{"formula": "surface of dried amorphous SiO2, with exposed Si atoms under strain and 1.4 free OH per square nanometre", "case": "C atom (in C3H7O; bonded to 3 H and C; one of 2 alike) of reacted iPrOH (split into C3H7O (on Si) and H (on O)), coverage 0.69 per nm²", "xc": "r²SCAN ΔSCF on r²SCAN+rVV10 geometries", "remark": "not checked against measurements; one small patch, and a learned potential made the glass; the surface is metastable, as it has a lower form; other products may be lower", "C 1s CLS referenced to C bonded to 3 H and C in the free iPrOH molecule, mean of 2 such atoms [eV]": -0.26, "initial-state part of the C 1s shift (relative to C bonded to 3 H and C in gaseous iPrOH, a mean over 2 such atoms) [eV]": 0.54, "final-state (screening) part of the C 1s shift (relative to C bonded to 3 H and C in gaseous iPrOH, a mean over 2 such atoms) [eV]": -0.80}
{"formula": "diamond-cubic Ge", "sg": "Fd-3m", "case": "interstitial O, in the lowest form on its migration path", "xc": "r2SCAN", "remark": "this method missed its lab check", "lowest eigenvalue of the elastic dipole tensor in charge state 0 (positive for lattice expansion) [eV]": 2.5, "intermediate eigenvalue of the elastic dipole tensor in charge state 0 (positive for lattice expansion) [eV]": 2.6, "maximum eigenvalue of the elastic dipole tensor P_ij for q = 0 (positive = expansive) [eV]": 13.5}